Calculated properties

Calculations on Na₄PtSc₃O₈ (C2/m, #12) with r2SCAN yield a distance to the next valence band of its spin of 0.73 eV.

Calculations on ZnMnCl6 (P-31m) with r2SCAN+U+rVV10 yield a distance to the next valence band of its spin of 0.01 eV.

With r2SCAN, we obtain for Rb₂PuF₇ (C2/c, #15) a distance to the next valence band of its spin of 0.00 eV and a distance to the valence top of the other spin of 0.77 eV.

With r2SCAN+U, we obtain for rhombohedral BiFeO₃ (R3c, #161) a distance to the next valence band of its spin of 0.08 eV.

Calculations on C8H24Cl6N2Re (Fm-3m) with r2SCAN+rVV10 yield a distance to the next valence band of its spin of 0.00 eV and a distance to the valence top of the other spin of 1.20 eV.

Calculations on FeSbF₄ (C2/m, #12) with r2SCAN+U yield a distance to the next valence band of its spin of 1.16 eV.

With r2SCAN+U+rVV10, we obtain for Cs₂FeCl₄ (I4/mmm, #139) a distance to the next valence band of its spin of 0.81 eV.

With r2SCAN+U, we obtain for Sr3HfV2O9 (C2) a distance to the next valence band of its spin of 0.00 eV.